First-principles data

Crystal & Symmetry & Case & Functional & Remark & Result \\
\hline
adsorbate-free TiN(100) & - & one impact of a neutral 5 eV F atom, normal incidence, impact parameter 1.08 Å to a topmost N and 1.12 Å to Ti at 0.2 Å below the top, T = 0 K & r²SCAN molecular dynamics & not checked against measurements; one trajectory, not a mean & relaxed depth of the remaining F relative to the host's highest atom, positive below -2.0 Å; post-relaxation number of broken bonds between the remaining slab atoms 0.00 \\
NbSi$_2$ (niobium disilicide) & P6$_2$22, No. 180 & vacancy-mediated Ni diffusion, replacing niobium, with a niobium-site vacancy as its partner & optB86b-vdW on r²SCAN geometries & not checked against measurements & impurity–vacancy binding energy (positive if attractive) 0.16 eV \\
extra Ir atom in OSG (SiCOH) with a CH3:Si ratio of 1:3 & - & average of the lowest-energy sites of the cells & r²SCAN+rVV10 on r²SCAN geometries & not checked against measurements; the glass is a bond-switching model & trap level E$_t$ − E$_v$ (+/0) 2.59 eV; trap level E$_t$ − E$_v$ (0/−) 3.99 eV \\
hydroxylated monoclinic HfO2(001), with 7.6 bridging OH per nm², then modified (OH replaced by Cl: 0.9 per nm²) & - & recoil ejection of Cl from the surface, topmost Cl, bonded to 2 Hf atoms of the slab, initial velocity along the outward normal, 1.06 nm² supercell, T = 0 K & r²SCAN molecular dynamics & not checked against measurements; it probably comes clear as an ion, and the cost of making it neutral is counted; from the kinematics of one elastic head-on hit from behind, so not a sputtering threshold & binary-collision lower limit on the He ion energy needed for the threshold recoil 17.7 eV; binary-collision lower limit on the Ne ion energy needed for the threshold recoil 6.99 eV; binary-collision lower limit on the Ar ion energy needed for the threshold recoil 6.49 eV; binary-collision lower limit on the Kr ion energy needed for the threshold recoil 7.73 eV; binary-collision lower limit on the Xe ion energy needed for the threshold recoil 9.65 eV; threshold electron energy for knock-on ejection 95.5 keV \\